Simulation summary

Hf5Ge3 in P63/mcm, (10-12) slab
functional: DFT (r2SCAN)
work function: 3.96 eV

Mn2Fe3 in C2/c, (20-1) slab
functional: DFT (r2SCAN)
work function: 4.48 eV

Ag6MgF12 in R-3, (21-31) slab
functional: DFT (r2SCAN)
work function: 6.53 eV

Sc4PdZn3 in P4/mmm, (110) slab
functional: DFT (r2SCAN)
work function: 3.82 eV

LaMg2Ni9 in R-3m, (11-20) slab
functional: DFT (r2SCAN)
work function: 3.76 eV

Zr3Co in Cmcm, (041) slab
functional: DFT (r2SCAN)
work function: 3.46 eV

V4Zn5 in I4/mmm, (310) surface
functional: DFT (r2SCAN)
work function: 3.66 eV

MgAu3Ga2 in P-3m1, (0001) slab
functional: DFT (r2SCAN)
work function: 4.57 eV

Zr2Si in I4/mcm, (111) slab
functional: DFT (r2SCAN)
work function: 3.66 eV

LiIr2Si in Fm-3m, (110) slab
functional: DFT (r2SCAN)
work function: 4.20 eV

Sc3ZnGa2 in P-3m1, (01-12) surface
functional: DFT (r2SCAN)
work function: 3.84 eV

monoclinic NiP2 in C2/c, (100) slab, non-spin-polarized
functional: DFT (r2SCAN)
work function: 5.02 eV

EuPdHg2 in Cmcm, (001) slab
functional: r²SCAN+rVV10
work function: 3.98 eV

Mg6Ni in P-1, (010) slab, non-spin-polarized
functional: DFT (r2SCAN)
work function: 3.57 eV

MnFe4Ga in P-1, (11-1) slab
functional: DFT (r2SCAN)
work function: 4.15 eV

Sc3RhC4 in C2/m, (100) surface
functional: DFT (r2SCAN)
work function: 3.44 eV

NiAs-type TiSb in P63/mmc, (11-23) slab
functional: DFT (r2SCAN)
work function: 4.32 eV

LaPd2GeSb in P4/nmm, (112) slab
functional: DFT (r2SCAN)
work function: 4.03 eV

LaPdAu in Cmcm, (111) slab
functional: DFT (r2SCAN)
work function: 3.23 eV

Fe8Co in I4/mmm, (321) surface
functional: DFT (r2SCAN)
work function: 4.05 eV

Y3Zr2N4 in C2/m, (101) surface
functional: DFT (r2SCAN)
work function: 2.26 eV

Ti5Co in Cmcm, (130) slab, non-spin-polarized
functional: DFT (r2SCAN)
work function: 3.86 eV

MgTa2N3 in P63/mcm, (11-22) surface
functional: DFT (r2SCAN)
work function: 3.87 eV

Ca2Pd3Cu in R-3m, (12-32) slab
functional: DFT (r2SCAN)
work function: 3.37 eV

Ni2PdP in Cmcm, (021) surface, no spin
functional: DFT (r2SCAN)
work function: 4.79 eV

EuZnGe in P63/mmc, (10-12) slab
functional: DFT (r2SCAN)
work function: 3.57 eV

Ba3MnN3 in P63/m, (10-11) slab
functional: DFT (r2SCAN)
work function: 2.07 eV

Sn3Ge in P-4m2, (112) surface
functional: DFT (r2SCAN)
work function: 4.50 eV

B2 MgAu in Pm-3m, (110) surface
functional: DFT (r2SCAN)
work function: 4.10 eV

TmNiSn in Pnma, (201) slab, non-spin-polarized
functional: DFT (r2SCAN)
work function: 3.71 eV

NiGaSn in F-43m, (110) surface, no spin
functional: DFT (r2SCAN)
work function: 4.63 eV

LaPtSi2 in Cmcm, (111) slab
functional: DFT (r2SCAN)
work function: 3.97 eV